Compound  Symmetry  System  Method  Calculated E_g^dir [eV]  measured
BaHI  P4/nmm  +3.38% shear strain between [100] and [001]  HSE06  3.809  -
InAl3N4  Cm  -  HSE03  3.276  -
karrooite (MgTi2O5)  -  at 5 GPa  BLYP  2.946  MgTi2O5 (pseudobrookite, Cmcm) at ambient pressure: band gap = 3.4 eV
AlN  -  sheet, +1.6% biaxial strain in its plane  HSE06  4.712  -